Co5Si2B (space group I4/mcm, no. 140), (321) facet | r2SCAN | surface energy 2.15 J/m²
BaMn2Bi2 (space group P-3m1), (20-21) surface | r2SCAN | surface energy 0.46 J/m²
Cr5Se6S2 (space group P-3m1, no. 164), (01-12) facet | r2SCAN | surface energy 0.62 J/m²
GaTi3N4 (space group Pm-3m, no. 221), (310) facet | r2SCAN | surface energy 1.32 J/m²
V6Mo5Ir (space group Immm, no. 71), (101) facet | r2SCAN | surface energy 3.28 J/m²
Mg2Al2Se4S (space group P3m1, no. 156), (01-11) facet | r2SCAN+rVV10 | surface energy 0.63 J/m²
K2NiF4-type CaNdAlO4 (space group I4mm, no. 107), (101) facet | r2SCAN+rVV10 | surface energy 1.80 J/m²
AgInSnS4 (space group Imma, no. 74), (121) facet | r2SCAN | surface energy 0.44 J/m²
CuInSnSe4 (space group Imma), (001) surface | r2SCAN | surface energy 0.29 J/m²
Th2C (space group R-3m, no. 166), (10-17) facet | r2SCAN | surface energy 0.98 J/m²
C15 ZrCo2 (space group Fd-3m, no. 227), (111) facet | r2SCAN | surface energy 2.43 J/m²
Hg4TeSeS2 (space group I-42m), (102) surface | r2SCAN+rVV10 | surface energy 0.29 J/m²